Relaxed structures from a DFT study of C on P's site at the Ga core of the 30° Shockley partial in GaP (F-43m)

They can include metastable forms and reference structures, such as a clean host or a free molecule. Learned potentials proposed many of the starting structures, and made any amorphous part.

The defect in the dipole's cell (CGa288P287, charge -1), relaxed in r2SCAN:
576
Lattice="20.6184 -18.908 0.9328 19.5518 18.908 -0.8187 0 0 15.4207" pbc="T T T"
P 12.015 9.047 -0.343
Ga 27.62 9.822 -0.273
P 16.537 5.893 -0.174
Ga 25.44 6.66 -0.192
P 18.742 9.028 -0.156
P 25.41 9.021 -0.2
Ga 14.261 9.824 -0.223
Ga 20.971 9.806 -0.151
P 14.284 12.189 -0.197
P 21.083 2.731 -0.058
Ga 16.607 3.535 -0.109
Ga 23.315 3.481 -0.055
P 23.232 5.855 -0.134
Ga 18.773 6.667 -0.142
P 20.97 12.169 -0.117
Ga 16.527 12.968 -0.125
Ga 23.19 12.955 -0.144
P 23.211 15.317 -0.071
P 16.588 15.33 -0.04
Ga 18.83 16.13 -0.016
P 12.476 -0.441 0.141
P 18.998 -0.399 0.074
P 25.655 -0.387 0.093
Ga 14.634 0.395 0.053
Ga 21.233 0.374 0.079
Ga 25.84 -2.733 0.233
Ga 12.495 -2.809 0.278
P 28.156 -6.645 0.401
P 30.418 -3.444 0.391
Ga 10.315 -6.062 0.452
Ga 30.4 -5.826 0.482
P 10.347 -3.745 0.457
P 8.069 -6.742 0.572
Ga 5.863 -2.791 0.689
Ga 32.681 -2.699 0.83
P 5.907 -0.412 0.824
Ga 3.757 0.425 0.93
P 39.635 -0.408 1.063
Ga 37.427 0.393 1.124
P 32.83 -0.353 1.234
P 4.058 2.774 1.156
Ga 6.328 3.547 1.219
P 6.384 5.91 1.319
Ga 33.149 3.595 1.447
P 33.194 5.946 1.48
Ga 8.638 6.672 1.499
P 9.216 -0.601 1.617
P 10.987 2.699 1.626
P 30.94 2.877 1.613
Ga 28.753 6.717 1.615
P 28.742 9.067 1.633
Ga 10.893 9.867 1.559
Ga 13.218 3.531 1.733
P 13.164 5.893 1.659
P 26.556 5.89 1.725
Ga 15.405 6.675 1.739
P 15.387 9.038 1.718
Ga 24.302 9.805 1.737
P 17.731 2.743 1.842
Ga 26.6 3.521 1.794
P 19.889 5.88 1.793
Ga 22.117 6.657 1.784
P 22.082 9.02 1.773
Ga 17.625 9.816 1.769
P 17.637 12.179 1.804
P 24.295 12.166 1.766
Ga 19.868 12.964 1.822
P 28.821 -0.384 1.921
P 24.425 2.66 1.871
Ga 19.962 3.518 1.857
P 19.918 15.327 1.903
Ga 22.143 16.128 1.885
P 15.657 -0.401 2.033
P 22.395 -0.4 2.006
Ga 11.308 0.375 1.995
Ga 17.874 0.387 1.992
P 18.006 -16.145 2.124
Ga 20.228 -15.344 2.091
P 20.234 -3.543 2.105
Ga 15.78 -2.76 2.133
Ga 22.457 -2.75 2.12
P 20.294 -12.982 2.166
Ga 15.856 -12.186 2.224
Ga 22.525 -12.191 2.176
P 15.865 -9.829 2.246
P 22.55 -9.829 2.203
Ga 18.086 -9.044 2.204
Ga 24.785 -9.037 2.246
P 18.068 -6.686 2.188
P 24.777 -6.677 2.219
Ga 20.293 -5.898 2.173
P 13.573 -3.562 2.223
P 26.942 -3.482 2.23
Ga 29.179 -2.694 2.23
Ga 24.694 0.261 2.219
Ga 13.612 -5.923 2.264
Ga 26.998 -5.844 2.305
Ga 9.191 -2.89 2.309
Ga 30.883 0.622 2.259
P 29.277 -9.855 2.392
Ga 11.415 -9.081 2.373
P 11.404 -6.728 2.4
P 31.529 -6.663 2.444
Ga 6.957 -5.963 2.513
P 6.975 -3.609 2.563
Ga 7.215 0.393 2.631
Ga 33.781 -5.908 2.653
P 33.831 -3.547 2.738
Ga 36.095 -2.778 2.828
P 2.731 -0.409 2.862
Ga 0.53 0.402 2.919
P 36.315 -0.417 3.031
Ga 34.112 0.359 3.131
P 7.499 2.713 3.134
P 34.24 2.751 3.33
Ga 32.081 6.705 3.427
Ga 9.78 3.45 3.478
P 9.774 5.84 3.459
P 29.845 5.991 3.541
P 12.015 9.045 3.512
Ga 29.848 3.655 3.553
Ga 12.015 6.667 3.561
Ga 14.259 9.828 3.633
Ga 27.631 9.829 3.578
P 14.354 2.741 3.703
P 27.696 2.695 3.698
Ga 16.596 3.525 3.749
P 16.532 5.886 3.682
P 23.233 5.878 3.707
Ga 18.768 6.665 3.713
Ga 25.447 6.673 3.656
P 18.743 9.028 3.699
P 25.417 9.035 3.654
Ga 20.974 9.809 3.705
P 14.277 12.195 3.66
P 20.981 12.175 3.738
Ga 16.519 12.969 3.734
Ga 23.205 12.965 3.711
Ga 27.519 0.263 3.83
P 21.09 2.732 3.786
Ga 23.317 3.513 3.757
P 16.573 15.331 3.823
P 23.257 15.333 3.781
Ga 18.811 16.128 3.843
P 19.012 -0.404 3.911
C 25.624 -0.404 3.905
Ga 14.482 0.39 3.932
Ga 21.23 0.366 3.894
P 21.33 -16.138 4.012
Ga 23.568 -15.337 4.023
Ga 19.118 -2.76 4.025
Ga 25.779 -2.424 4.043
P 12.235 -0.417 4.04
Ga 16.895 -15.351 4.068
P 16.96 -12.984 4.134
P 23.64 -12.977 4.106
Ga 19.181 -12.19 4.101
P 19.204 -9.826 4.128
Ga 21.433 -9.029 4.126
P 21.429 -6.666 4.107
Ga 16.953 -5.908 4.116
Ga 23.665 -5.856 4.129
P 16.901 -3.55 4.056
P 23.623 -3.495 4.052
Ga 12.441 -2.772 4.138
Ga 25.882 -12.191 4.169
P 25.915 -9.825 4.186
Ga 14.752 -9.058 4.185
P 14.736 -6.701 4.176
P 28.166 -6.651 4.24
P 30.427 -3.437 4.237
P 12.54 -9.855 4.268
Ga 28.156 -9.027 4.291
Ga 10.26 -5.904 4.316
Ga 30.407 -5.819 4.332
P 10.222 -3.51 4.328
P 8.061 -6.722 4.427
Ga 5.935 -2.79 4.538
P 6.187 -0.421 4.634
Ga 32.712 -2.732 4.671
Ga 30.943 0.609 4.729
Ga 3.939 0.398 4.752
P 39.573 -0.409 4.932
Ga 37.368 0.396 5
P 4.089 2.761 5.001
P 33.017 -0.409 5.078
Ga 6.346 3.536 5.06
P 6.394 5.903 5.162
Ga 33.169 3.599 5.279
P 33.201 5.95 5.335
Ga 8.643 6.672 5.347
P 30.975 2.858 5.43
Ga 10.893 9.869 5.412
Ga 24.665 0.273 5.544
P 10.944 2.675 5.506
P 13.152 5.876 5.518
Ga 28.75 6.727 5.489
P 28.74 9.074 5.494
Ga 13.198 3.507 5.598
Ga 26.597 3.53 5.596
P 19.891 5.88 5.645
P 26.554 5.897 5.577
Ga 15.397 6.666 5.594
Ga 22.119 6.655 5.634
P 15.384 9.031 5.571
P 22.081 9.017 5.629
Ga 17.623 9.812 5.623
Ga 24.3 9.801 5.592
P 24.289 12.16 5.627
P 28.982 -0.35 5.681
P 17.736 2.743 5.692
P 24.419 2.676 5.663
Ga 19.966 3.519 5.696
P 17.639 12.175 5.655
Ga 19.87 12.963 5.673
P 19.924 15.327 5.747
Ga 22.15 16.134 5.725
P 15.678 -0.405 5.831
P 22.379 -0.397 5.814
Ga 17.889 0.387 5.812
Ga 20.218 -15.341 5.948
Ga 22.458 -2.747 5.95
P 17.993 -16.143 5.981
P 20.29 -12.979 6.021
Ga 22.52 -12.183 6.031
P 18.068 -6.684 6.046
Ga 20.293 -5.897 6.026
P 13.577 -3.567 6.044
P 20.235 -3.542 5.966
P 26.96 -3.462 5.989
Ga 15.783 -2.764 5.972
Ga 11.179 0.366 6.045
Ga 15.861 -12.183 6.077
P 15.867 -9.826 6.105
P 22.551 -9.822 6.056
Ga 18.088 -9.042 6.06
Ga 24.787 -9.029 6.099
P 24.786 -6.667 6.069
Ga 13.616 -5.927 6.103
Ga 27.011 -5.827 6.12
Ga 29.201 -2.668 6.082
P 29.279 -9.856 6.242
Ga 11.416 -9.083 6.195
P 11.407 -6.733 6.191
P 31.527 -6.661 6.298
Ga 6.95 -5.974 6.379
Ga 9.158 -2.887 6.378
Ga 33.777 -5.906 6.517
P 6.95 -3.625 6.457
P 33.822 -3.543 6.613
Ga 36.081 -2.768 6.694
P 2.762 -0.401 6.651
Ga 0.555 0.403 6.724
Ga 7.084 0.411 6.686
P 36.258 -0.403 6.924
Ga 34.041 0.415 7.043
P 7.461 2.741 7.012
P 9.158 -0.594 7.064
P 34.229 2.781 7.193
Ga 9.758 3.469 7.348
P 9.766 5.852 7.316
Ga 32.083 6.722 7.28
Ga 29.881 3.584 7.384
P 29.87 5.946 7.386
Ga 12.012 6.67 7.417
P 12.015 9.047 7.366
Ga 27.62 9.823 7.434
P 27.702 2.764 7.535
P 16.538 5.893 7.536
Ga 25.442 6.66 7.51
P 25.411 9.021 7.51
Ga 14.261 9.824 7.487
P 14.285 12.189 7.513
Ga 27.862 0.402 7.608
P 14.378 2.741 7.556
P 21.083 2.732 7.637
Ga 16.607 3.536 7.599
Ga 23.315 3.479 7.585
P 23.233 5.853 7.554
Ga 18.773 6.667 7.566
P 18.742 9.028 7.555
Ga 20.971 9.806 7.56
P 20.97 12.169 7.595
Ga 16.527 12.968 7.585
Ga 23.189 12.955 7.567
P 23.211 15.317 7.64
P 25.651 -0.397 7.662
Ga 21.233 0.374 7.722
P 16.59 15.33 7.668
Ga 18.831 16.13 7.694
P 18.998 -0.399 7.762
Ga 14.634 0.396 7.764
P 21.338 -16.139 7.857
Ga 16.895 -15.348 7.928
Ga 23.577 -15.34 7.866
P 16.889 -3.542 7.913
P 23.603 -3.536 7.901
Ga 19.11 -2.756 7.878
Ga 25.843 -2.734 7.917
P 12.476 -0.441 7.853
P 16.958 -12.983 7.991
P 23.643 -12.979 7.951
Ga 19.179 -12.194 7.958
Ga 25.887 -12.2 8.016
P 19.201 -9.832 7.983
P 25.915 -9.831 8.036
Ga 14.746 -9.05 8.041
Ga 21.429 -9.042 7.981
P 14.725 -6.69 8.033
P 21.418 -6.684 7.961
Ga 16.945 -5.902 7.972
Ga 23.649 -5.89 7.981
Ga 12.495 -2.808 7.989
P 12.525 -9.827 8.124
Ga 28.155 -9.027 8.138
P 28.158 -6.646 8.081
P 30.42 -3.443 8.092
Ga 10.315 -6.061 8.162
Ga 30.402 -5.825 8.188
P 10.347 -3.745 8.168
P 8.069 -6.741 8.282
Ga 5.863 -2.791 8.4
Ga 32.685 -2.703 8.537
P 5.906 -0.411 8.535
Ga 3.757 0.425 8.64
P 39.638 -0.409 8.771
Ga 37.431 0.393 8.827
P 32.864 -0.357 8.942
P 4.057 2.774 8.866
Ga 6.327 3.548 8.929
P 6.383 5.91 9.028
Ga 33.158 3.599 9.153
P 33.198 5.95 9.188
Ga 8.637 6.673 9.207
P 9.216 -0.601 9.329
P 10.988 2.7 9.337
P 30.948 2.885 9.32
Ga 28.757 6.723 9.321
P 28.742 9.072 9.343
Ga 10.893 9.865 9.268
Ga 13.219 3.531 9.444
P 13.164 5.893 9.37
P 26.56 5.894 9.433
Ga 15.406 6.675 9.45
P 15.387 9.038 9.429
Ga 24.302 9.803 9.446
P 17.734 2.742 9.549
P 24.411 2.733 9.544
Ga 26.619 3.527 9.481
P 19.892 5.878 9.501
Ga 22.122 6.646 9.485
P 22.085 9.012 9.48
Ga 17.625 9.815 9.48
P 17.637 12.179 9.515
P 24.295 12.164 9.476
Ga 19.868 12.963 9.534
P 28.882 -0.39 9.588
Ga 24.549 0.373 9.609
Ga 19.964 3.518 9.555
P 19.917 15.327 9.614
Ga 22.143 16.128 9.596
P 15.666 -0.4 9.741
P 22.333 -0.408 9.678
Ga 11.31 0.375 9.707
Ga 17.886 0.387 9.693
P 18.007 -16.145 9.832
Ga 20.229 -15.345 9.8
P 20.238 -3.544 9.814
Ga 15.783 -2.759 9.842
Ga 22.467 -2.763 9.81
P 20.294 -12.984 9.875
Ga 15.859 -12.184 9.933
Ga 22.525 -12.194 9.885
P 22.549 -9.833 9.911
Ga 18.087 -9.044 9.913
P 18.068 -6.686 9.897
P 24.778 -6.685 9.925
Ga 20.293 -5.901 9.879
P 13.575 -3.56 9.933
P 26.971 -3.531 9.9
Ga 29.202 -2.706 9.945
P 15.866 -9.827 9.956
Ga 24.785 -9.045 9.954
Ga 13.613 -5.921 9.973
Ga 27.015 -5.887 9.993
Ga 9.191 -2.89 10.02
Ga 30.933 0.625 9.954
P 29.275 -9.854 10.096
Ga 11.417 -9.078 10.082
P 11.405 -6.726 10.11
P 31.53 -6.664 10.151
Ga 6.957 -5.964 10.223
P 6.974 -3.61 10.273
Ga 7.214 0.393 10.342
Ga 33.782 -5.91 10.362
P 33.836 -3.549 10.446
Ga 36.1 -2.78 10.538
P 2.73 -0.409 10.573
Ga 0.529 0.402 10.63
P 36.334 -0.42 10.74
Ga 34.139 0.36 10.838
P 7.498 2.713 10.845
P 34.244 2.752 11.039
Ga 32.093 6.717 11.137
Ga 9.78 3.452 11.188
P 9.772 5.843 11.169
P 12.013 9.046 11.223
Ga 29.882 3.69 11.261
P 29.856 6.016 11.251
Ga 12.014 6.667 11.272
Ga 14.258 9.827 11.344
Ga 27.632 9.829 11.288
P 14.358 2.741 11.414
P 27.725 2.752 11.409
P 16.534 5.884 11.392
P 23.235 5.876 11.419
Ga 18.772 6.662 11.424
Ga 25.45 6.671 11.367
P 18.744 9.025 11.409
P 25.417 9.033 11.364
Ga 20.977 9.802 11.415
P 14.276 12.195 11.372
P 20.982 12.169 11.448
Ga 16.519 12.968 11.445
Ga 23.205 12.964 11.421
Ga 27.799 0.366 11.537
P 21.083 2.736 11.497
Ga 16.601 3.523 11.46
Ga 23.302 3.512 11.472
P 16.572 15.33 11.535
P 23.256 15.332 11.492
P 19.015 -0.404 11.621
P 25.601 -0.404 11.615
Ga 14.492 0.391 11.642
Ga 21.228 0.379 11.602
Ga 18.811 16.127 11.555
P 21.329 -16.139 11.723
Ga 23.568 -15.339 11.734
Ga 19.123 -2.761 11.735
Ga 16.898 -15.351 11.777
P 16.959 -12.985 11.845
P 23.639 -12.979 11.816
Ga 19.18 -12.195 11.811
P 19.198 -9.833 11.838
Ga 21.426 -9.046 11.836
P 21.411 -6.688 11.817
Ga 16.955 -5.906 11.826
Ga 23.645 -5.904 11.84
P 16.905 -3.548 11.766
P 23.59 -3.548 11.767
Ga 12.443 -2.771 11.848
Ga 25.821 -2.751 11.797
P 12.241 -0.416 11.75
Ga 25.881 -12.194 11.879
P 25.914 -9.829 11.896
Ga 14.757 -9.052 11.895
P 14.739 -6.697 11.886
P 30.439 -3.444 11.948
P 12.545 -9.846 11.979
Ga 28.158 -9.037 12.001
P 28.169 -6.662 11.951
Ga 10.261 -5.903 12.026
Ga 30.411 -5.829 12.043
P 10.223 -3.51 12.038
P 8.061 -6.722 12.137
Ga 5.935 -2.791 12.248
P 6.186 -0.422 12.345
Ga 32.725 -2.735 12.381
Ga 31.001 0.62 12.435
Ga 3.937 0.398 12.463
P 39.574 -0.41 12.645
Ga 37.371 0.396 12.716
P 4.088 2.761 12.712
P 33.055 -0.415 12.786
Ga 6.345 3.536 12.771
P 6.393 5.903 12.873
Ga 33.179 3.604 12.991
P 33.205 5.953 13.046
P 30.984 2.867 13.14
Ga 8.642 6.673 13.06
Ga 10.892 9.867 13.124
P 10.945 2.675 13.215
P 13.152 5.876 13.228
Ga 28.751 6.73 13.203
P 28.741 9.077 13.206
Ga 13.199 3.507 13.308
Ga 26.609 3.531 13.331
P 26.555 5.897 13.291
Ga 15.398 6.665 13.304
P 15.384 9.03 13.281
P 22.083 9.011 13.341
Ga 17.624 9.811 13.333
Ga 24.301 9.799 13.303
P 24.289 12.158 13.337
P 29.06 -0.341 13.443
P 17.74 2.742 13.406
P 24.404 2.733 13.413
Ga 19.968 3.518 13.42
P 19.893 5.878 13.359
Ga 22.123 6.646 13.355
P 17.639 12.174 13.366
Ga 19.871 12.962 13.382
Ga 22.149 16.133 13.435
P 15.687 -0.405 13.544
Ga 17.9 0.386 13.532
P 19.923 15.326 13.458
P 22.311 -0.411 13.56
Ga 24.519 0.373 13.568
P 17.993 -16.143 13.693
Ga 20.218 -15.343 13.66
P 20.289 -12.981 13.732
Ga 22.52 -12.187 13.742
Ga 20.291 -5.902 13.74
P 20.234 -3.546 13.678
Ga 15.785 -2.763 13.683
Ga 22.462 -2.765 13.683
Ga 15.865 -12.182 13.788
P 15.868 -9.825 13.816
P 22.549 -9.827 13.768
Ga 18.088 -9.043 13.772
Ga 24.786 -9.039 13.812
P 18.066 -6.685 13.758
P 24.784 -6.678 13.784
Ga 13.617 -5.926 13.814
P 13.578 -3.566 13.754
P 26.992 -3.514 13.756
Ga 29.23 -2.676 13.796
Ga 11.181 0.366 13.754
Ga 11.417 -9.082 13.906
P 11.407 -6.731 13.902
Ga 27.023 -5.875 13.853
P 29.276 -9.854 13.959
P 31.526 -6.662 14.013
Ga 6.95 -5.975 14.09
Ga 9.158 -2.888 14.088
Ga 33.777 -5.907 14.23
P 6.95 -3.626 14.167
P 33.821 -3.544 14.328
Ga 36.081 -2.768 14.407
P 2.761 -0.402 14.363
Ga 0.555 0.403 14.438
Ga 7.084 0.41 14.396
P 36.257 -0.403 14.64
P 7.461 2.74 14.722
P 9.158 -0.595 14.773
Ga 34.039 0.415 14.769
P 34.229 2.781 14.908
P 9.766 5.852 15.027
Ga 32.083 6.721 14.991
Ga 9.757 3.469 15.057
Ga 29.881 3.582 15.098
P 29.869 5.944 15.098
Ga 12.011 6.67 15.127
Ga 27.865 0.401 15.342
P 14.378 2.741 15.266
P 27.702 2.763 15.262
P 21.338 -16.139 15.569
Ga 16.895 -15.348 15.642
Ga 23.576 -15.34 15.577
P 16.887 -3.543 15.624
P 23.6 -3.536 15.627
Ga 19.108 -2.756 15.594
P 16.957 -12.984 15.704
P 23.642 -12.979 15.664
Ga 19.179 -12.194 15.669
Ga 25.887 -12.201 15.729
P 19.201 -9.833 15.695
Ga 21.428 -9.043 15.693
P 14.724 -6.691 15.744
P 21.417 -6.684 15.673
Ga 16.945 -5.902 15.684
Ga 23.648 -5.89 15.696
P 12.525 -9.828 15.835
P 25.915 -9.831 15.751
Ga 14.746 -9.05 15.752
Ga 28.153 -9.027 15.862
